At the r²SCAN level, Zr at the [-111] Σ13 (431) symmetric tilt grain boundary in fcc Cu (substituting on the most open Cu site, one solute atom per 0.98 nm²) (remark: this method missed its lab check) shows a segregation energy from a substitutional site in bulk Cu (negative if bound) of -1.41 eV.